Simulation summary

r²SCAN + T-matrix and Boltzmann transport gives Be on the Mg site in periclase (MgO) (neutral, Be relaxed off-center, defect concentration 1 × 10²⁰ cm⁻³) (remark: this method missed its lab check) a κ_lat at 300 K with the defects modeled as pure mass disorder of 51.3 W m⁻¹ K⁻¹ and a lattice thermal conductivity at 300 K with defect scattering from force-constant changes only of 43.6 W m⁻¹ K⁻¹.
HSE06 (partly with r²SCAN force constants) + T-matrix and Boltzmann transport predicts that Cl on the C site in 4H-SiC (4H polytype, C(h) site, q = +3, no phonon-carrier scattering, directionally averaged) (remark: the same calculation in r2SCAN missed its lab check on dopants that give free carriers; the defect's scattering is probably a little low; from a small supercell, whose images affect the defect strongly) has a lattice thermal conductivity at 300 K for a defect concentration of 1 × 10¹⁷ cm⁻³ of 470 W m⁻¹ K⁻¹, a kL (300 K, defect conc. 1e18 cm⁻³) of 461 W m⁻¹ K⁻¹, a lattice heat conductivity for 1 × 10¹⁹ defects per cubic centimeter at 300 K of 398 W m⁻¹ K⁻¹, a lattice heat conductivity for 1 × 10²⁰ defects per cubic centimetre at 300 K of 239 W m⁻¹ K⁻¹ and a lattice thermal conductivity κL (300 K, 1e21 defects/cm³) of 108 W m⁻¹ K⁻¹.